Computed values

TlRuO4Cl (C2/m); r2SCAN+rVV10; Vzz at the Tl nucleus: -26.7 ×10²¹ V/m²; Tl quadrupolar asymmetry parameter ηQ: 0.55; Vzz at the Ru nucleus: -14.7 ×10²¹ V/m²; Ru quadrupolar asymmetry parameter ηQ: 0.61; modulus of the ruthenium nuclear quadrupole coupling e²Qq/h: 163 MHz; highest ν_NQR(Ru): 46.1 MHz
ordered Mg0.5Zn0.5Cu2 (F-43m); r2SCAN; Vzz at the Mg nucleus: 0.00 ×10²¹ V/m²; Vzz at the Cu nucleus: -6.88 ×10²¹ V/m²; Cu quadrupolar asymmetry parameter ηQ: 0.00; modulus of the copper nuclear quadrupole coupling e²Qq/h: 36.6 MHz; highest ν_NQR(Cu): 18.3 MHz; Vzz at the Zn nucleus: 0.00 ×10²¹ V/m²
Hf6RhAs2 (P-62m); r2SCAN; Vzz at the Rh nucleus: 19.1 ×10²¹ V/m²; Rh quadrupolar asymmetry parameter ηQ: 0.00; Vzz at the As nucleus: -2.77 ×10²¹ V/m²; As quadrupolar asymmetry parameter ηQ: 0.00; modulus of the arsenic nuclear quadrupole coupling e²Qq/h: 20.9 MHz; highest ν_NQR(As): 10.4 MHz
CuAgGa2Po2Se2 (C2); r2SCAN+rVV10; Vzz at the Cu nucleus: -2.40 ×10²¹ V/m²; Cu quadrupolar asymmetry parameter ηQ: 0.01; modulus of the copper nuclear quadrupole coupling e²Qq/h: 12.8 MHz; highest ν_NQR(Cu): 6.39 MHz; Vzz at the Ag nucleus: -5.10 ×10²¹ V/m²; Ag quadrupolar asymmetry parameter ηQ: 0.47
Li2Nb4O11 (C2/m); r2SCAN+rVV10; Vzz at the Li nucleus: 0.142 ×10²¹ V/m²; Li quadrupolar asymmetry parameter ηQ: 0.28; modulus of the lithium nuclear quadrupole coupling e²Qq/h: 0.138 MHz; highest ν_NQR(Li): 0.070 MHz
CsTlTcCl6 (P-31c); r2SCAN+rVV10; Vzz at the Cs nucleus: 4.62 ×10²¹ V/m²; Cs quadrupolar asymmetry parameter ηQ: 0.01; modulus of the cesium nuclear quadrupole coupling e²Qq/h: 0.383 MHz; highest ν_NQR(Cs): 0.082 MHz; Vzz at the Tl nucleus: 8.42 ×10²¹ V/m²; Tl quadrupolar asymmetry parameter ηQ: 0.05
Ag6RhF8 (R-3m); r2SCAN; Vzz at the Ag nucleus: 3.84 ×10²¹ V/m²; Ag quadrupolar asymmetry parameter ηQ: 0.16; Vzz at the Rh nucleus: 0.49 ×10²¹ V/m²; Rh quadrupolar asymmetry parameter ηQ: 0.00
Mn5Ti(PO4)6 (P1); r2SCAN+U; Vzz at the Ti nucleus: 0.53 ×10²¹ V/m²; Ti quadrupolar asymmetry parameter ηQ: 0.56; modulus of the titanium nuclear quadrupole coupling e²Qq/h: 3.14 MHz; highest ν_NQR(Ti): 0.650 MHz
zinc diphosphide (Pna21); r2SCAN; Vzz at the Zn nucleus: -2.07 ×10²¹ V/m²; Zn quadrupolar asymmetry parameter ηQ: 0.32; modulus of the zinc nuclear quadrupole coupling e²Qq/h: 6.12 MHz; highest ν_NQR(Zn): 1.80 MHz
Zr6IrPd (I4/mmm); r2SCAN; Vzz at the Pd nucleus: -5.95 ×10²¹ V/m²; Pd quadrupolar asymmetry parameter ηQ: 0.00; modulus of the palladium nuclear quadrupole coupling e²Qq/h: 94.9 MHz; highest ν_NQR(Pd): 28.5 MHz
C8H11Cl2NPtSe (P-1); r2SCAN+rVV10; Vzz at the N nucleus: 2.82 ×10²¹ V/m²; N quadrupolar asymmetry parameter ηQ: 0.94; modulus of the nitrogen nuclear quadrupole coupling e²Qq/h: 1.39 MHz; highest ν_NQR(N): 1.37 MHz; Vzz at the Se nucleus: -32.9 ×10²¹ V/m²; Se quadrupolar asymmetry parameter ηQ: 0.62
Ca2LaAg9 (R-3m); r2SCAN; Vzz at the Ca nucleus: -0.04 ×10²¹ V/m²; Vzz at the La nucleus: 10.2 ×10²¹ V/m²; La quadrupolar asymmetry parameter ηQ: 0.00; modulus of the lanthanum nuclear quadrupole coupling e²Qq/h: 50.9 MHz; highest ν_NQR(La): 10.9 MHz
PdAu3Zn (P-1); r2SCAN; Vzz at the Pd nucleus: -3.73 ×10²¹ V/m²; Pd quadrupolar asymmetry parameter ηQ: 0.67; modulus of the palladium nuclear quadrupole coupling e²Qq/h: 59.6 MHz; highest ν_NQR(Pd): 16.6 MHz; Vzz at the Zn nucleus: -1.67 ×10²¹ V/m²; Zn quadrupolar asymmetry parameter ηQ: 0.24
Hg3SiO2F6 (P-3m1); r2SCAN+rVV10; Vzz at the F nucleus: 12.4 ×10²¹ V/m²; F quadrupolar asymmetry parameter ηQ: 0.23
Pt8In2P (P4/mmm); r2SCAN; Vzz at the In nucleus: 0.92 ×10²¹ V/m²; In quadrupolar asymmetry parameter ηQ: 0.00; modulus of the indium nuclear quadrupole coupling e²Qq/h: 17.1 MHz; highest ν_NQR(In): 2.86 MHz; Vzz at the P nucleus: 0.97 ×10²¹ V/m²; P quadrupolar asymmetry parameter ηQ: 0.00
Fr2PaBr6 (Fm-3m); r2SCAN+rVV10; Vzz at the Fr nucleus: 0.00 ×10²¹ V/m²; Vzz at the Pa nucleus: 0.00 ×10²¹ V/m²; Vzz at the Br nucleus: 3.67 ×10²¹ V/m²; Br quadrupolar asymmetry parameter ηQ: 0.00; modulus of the bromine nuclear quadrupole coupling e²Qq/h: 27.4 MHz; highest ν_NQR(Br): 13.7 MHz